Calculated properties

The (112̄0) facet of trigonal ScMo₃ intermetallic [P3m1] was studied in DFT-r2SCAN, where its surface energy per unit area equals 2.4 J/m2. Within r²SCAN+U+rVV10, the (101̄7) facet of rhombohedral C1 Fe1 O6 Rb1 Se1 [R3] is found to have a surface energy per unit area of 0.3 J/m2. Within DFT-r2SCAN, the (211) facet of cubic Ag₃CdO₄ (silver cadmium oxide) [Pm3̄n] (remark: perhaps lowered by a distortion) is found to have a surface energy per unit area of 0.9 J/m2. Within r²SCAN+rVV10, the (001) facet of monoclinic Co1 Ru1 Sb1 Te3 [P2₁] (spin polarization neglected) is found to have a surface energy per unit area of 0.9 J/m2.